r²SCAN+rVV10 predicts that a polar Pca2_1 Hf0.5Zr0.5O2(001) slab between the Ti faces of two TiN(111) electrodes shorted together (8 cation planes thick, ordered alloy, rock-salt TiN strained to fit the film, abrupt single-domain model, polarization counted from cubic fluorite, with Nb in place of all the outermost cations and 1/2 O added for each outermost cation at its top interface, polarized away from the top interface, at the interface that the polarization points toward) (remark: not checked against measurements; the film became distorted at an interface; the film reconstructed here) has a vertical distance between the outermost film cations and the electrode's surface plane of 2.65 Å, a Δz_buckling (first electrode layer) of 0.17 Å, a Q_Bader/A of the electrode's nearer half of 5.87 e/nm², a mean Bader charge on the outermost oxygen atoms of the film of -1.41 e and a maximum vertical offset Δz of the film's O from its outermost cations (positive toward the electrode) of 1.56 Å.
r²SCAN+rVV10 gives a shorted capacitor of wurtzite Al0.67Sc0.33N (0001) between Mo(110) electrodes (8 cation planes thick, ordered alloy with zigzag chains of the rarer cation, bcc Mo strained to fit the film, single domain, with 1/3 O added for each outermost cation at its top interface, polarized away from the top interface, at the interface that the polarization points away from) (remark: not checked against measurements; an interface reacted) a vertical distance between the outermost film cations and the electrode's surface plane of 2.79 Å, a Δz_buckling (first electrode layer) of 0.73 Å, a Q_Bader/A of the electrode's nearer half of 6.22 e/nm², a mean Bader charge on the outermost nitrogen atoms of the film of -1.85 e, a mean Bader charge on the outermost oxygen atoms of the film of -1.46 e and a maximum vertical offset Δz of the film's N from its outermost cations (positive toward the electrode) of 2.80 Å.
r²SCAN+rVV10 predicts that a shorted capacitor of polar (Pca21) Hf0.5Zr0.5O2 (111) between Pt(111) electrodes (6 cation planes thick, ordered alloy, fcc Pt strained to fit the film, abrupt single-domain model, polarization counted from cubic fluorite, with La in place of all the outermost cations and 1/2 O removed for each outermost cation at its top interface, polarized toward the top interface, at the interface that the polarization points away from) (remark: not checked against measurements; an electrode reconstructed) has a vertical distance between the outermost film cations and the electrode's surface plane of 3.02 Å, a Δz_buckling (first electrode layer) of 0.18 Å, a Q_Bader/A of the electrode's nearer half of 0.58 e/nm², a mean Bader charge on the outermost oxygen atoms of the film of -1.20 e and a maximum vertical offset Δz of the film's O from its outermost cations (positive toward the electrode) of 1.10 Å.
r²SCAN+rVV10 gives a shorted capacitor of wurtzite AlN (0001) between Pt(111) electrodes (8 cation planes thick, fcc Pt strained to fit the film, abrupt single-domain model, with 1/3 N removed for each outermost cation at its top interface, polarized toward the top interface, at the interface that the polarization points toward) (remark: not checked against measurements; an electrode reconstructed) a vertical distance between the outermost film cations and the electrode's surface plane of 2.06 Å, a Δz_buckling (first electrode layer) of 1.21 Å, a Q_Bader/A of the electrode's nearer half of -13.35 e/nm², a mean Bader charge on the outermost nitrogen atoms of the film of -2.44 e and a maximum vertical offset Δz of the film's N from its outermost cations (positive toward the electrode) of -0.88 Å.
r²SCAN+rVV10 gives the short-circuited Ru(0001)/Pca2_1-HfO2(111)/Ru(0001) heterostructure (6 cation planes thick, hcp Ru strained to fit the film, abrupt single-domain model, polarization counted from cubic fluorite, with 1/2 O removed and 1/2 N added for each outermost cation at its top interface, polarized away from the top interface, at the interface that the polarization points toward) (remark: not checked against measurements) a vertical distance between the outermost film cations and the electrode's surface plane of 2.79 Å, a Δz_buckling (first electrode layer) of 0.17 Å, a Q_Bader/A of the electrode's nearer half of -0.84 e/nm², a mean Bader charge on the outermost oxygen atoms of the film of -1.27 e and a maximum vertical offset Δz of the film's O from its outermost cations (positive toward the electrode) of 0.78 Å.